{"compound": "monoclinic Ca3MgNi2", "space_group": "C2/m, No. 12", "method": "r2SCAN+rVV10", "interband ε2 (0.5 eV)": 73, "interband ε2 (0.75 eV)": 40, "interband ε2 (1 eV)": 26, "interband ε2 (1.25 eV)": 16, "interband ε2 (1.5 eV)": 11, "interband ε2 (2 eV)": 9.1}
{"compound": "hexagonal Zr3Pd2CuZn3", "space_group": "P-62m, No. 189", "method": "DFT (r2SCAN)", "plasma frequency [eV]": 3.27, "rms Fermi velocity [×10⁵ m/s]": 3.33, "resistivity times mean free path [×10⁻¹⁶ Ω m²]": 16.7, "lowest plasma frequency [eV]": 2.18, "highest plasma frequency [eV]": 4.74, "resistivity times mean free path along best axis [×10⁻¹⁶ Ω m²]": 8.69}
{"compound": "Rb4Tl2S5", "space_group": "P-1", "method": "r2SCAN+rVV10", "nearest neighbours (Tl–S) [Å]": 2.45, "nearest neighbours (Rb–S) [Å]": 3.13}
{"compound": "In4GaSn5", "space_group": "Cmmm", "method": "DFT (r2SCAN)", "colour CIELAB (L*)": 94, "colour CIELAB (a*)": 0.00, "colour CIELAB (b*)": -1, "colour CIELAB (C*)": 1}
{"compound": "tetragonal NiRhAl2", "space_group": "P4/mmm, No. 123", "method": "DFT (r2SCAN)", "energy of formation [eV per atom]": -0.90}
{"compound": "orthorhombic NaPd4P2", "space_group": "Cmmm, No. 65", "method": "DFT (r2SCAN)", "energy of formation [eV per atom]": -0.55}
{"compound": "monoclinic LaMg3Rh", "space_group": "P21/m, No. 11", "method": "DFT (r2SCAN)", "plasma frequency [eV]": 2.86, "rms Fermi velocity [×10⁵ m/s]": 4.03, "resistivity times mean free path [×10⁻¹⁶ Ω m²]": 25.8, "lowest plasma frequency [eV]": 2.56, "highest plasma frequency [eV]": 3.25, "resistivity times mean free path along best axis [×10⁻¹⁶ Ω m²]": 20.6}
{"compound": "rhombohedral AgIn4SbSe8", "space_group": "R3m, No. 160", "method": "r2SCAN+rVV10", "absorption of a small sphere in water (400 to 700 nm) [μm²/μm³]": 5.7, "absorption of a small sphere in water (700 to 1350 nm) [μm²/μm³]": 0.95}